With r2SCAN meta-GGA, we obtain for ordered Hf2In0.5Ga0.5 in Cmmm an average DOS within approximately ±0.2 eV of the Fermi level of 0.361 states/eV per atom.

With r2SCAN meta-GGA, we obtain for MnFeCo3Ni2Pd in P-1 a cell length a of 5.087 Å, a unit-cell parameter b of 5.093 Å, a lattice parameter c of 5.093 Å, a ρ_calc of 8.918 g cm⁻³ and a ⟨dNN⟩ of 2.544 Å.

With r2SCAN meta-GGA, we obtain for CsRbNaYCl6 in F-43m (-2.4% biaxial strain in the (001) plane) an E_strained − E_unstrained of 7.381 meV per atom and an average in-plane stress (tensile positive) of -1.517 GPa.

With HSE06 hybrid DFT, we obtain for Pt7Ni5 in Pmm2 (+2% biaxial strain in the (010) plane, other dimensions held) an average DOS within approximately ±0.4 eV of the Fermi level of 0.364 states/eV per atom, a spin polarization around the Fermi energy of -12.18 % and a largest atomic spin magnetic moment of 1.363 Bohr magnetons.